DFT results

When a free-standing (001) film of 6 cation layers cut from polar orthorhombic (Pca21) Hf0.5Zr0.5O2 (polar axis c, Hf and Zr in alternate planes, with 1 × (3 O replaced by 2 N) on each face per 26 Å² cell, faces named by its polarization as cut) is calculated with LDA on r2SCAN+rVV10 geometries (remark: not checked against measurements), the total energy of the corresponding bulk phase relative to the bulk m-phase (P21/c) is 43.9 meV per cation. When a polar o-phase (Pca21) HfO2 (001) film with 2 layers of metal ions and vacuum on both sides (polar axis c, in-plane lattice relaxed, with areas as cut, bare, faces named by its polarization as cut) is calculated with PBEsol on r2SCAN+rVV10 geometries (remark: not checked against measurements), the total energy of the corresponding bulk phase relative to the bulk m-phase (P21/c) is 60.0 meV per cation. We ran one-shot HSE06 on r2SCAN+rVV10 orbitals and geometries on an unsupported 7-cation-layer ZrO2 (101) slab cleaved from the centrosymmetric orthorhombic Pbcn phase (indexed on a 5.0 × 5.6 × 5.2 Å cell, bare) (remark: not checked against measurements) and found that its total energy of the corresponding bulk phase relative to the bulk m-phase (P21/c) is 108.6 meV per cation.